rev-vdW-DF2 gives HCOOH* dissociation to CHOH* and O* on the Ir(111) surface at a Cp precoverage of 1.9 nm⁻² (cell cross-section 1.61 nm^2) (remark: the layer has a lower arrangement that the search missed) a r(O···C) of the scissile bond in the transition structure of 2.05 Å, a TS imaginary mode frequency with a frozen slab (absolute value) of 338 1/cm, a q_Bader(ads) at the TS of -0.64 e and a ΔZPE‡ (forward) of -0.03 eV.